Crystal & Space group & System & Functional & Cleaving energy [J m⁻²] \\
\hline
monoclinic Mo2SSe2Te & Cm, no. 8 & atomically thin sheet, layer count 2 & HSE06+D3 & 0.3 \\
trigonal RuI3 & P-31m, no. 162 & atomically thin sheet, 1-layer & rVV10 & 0.3 \\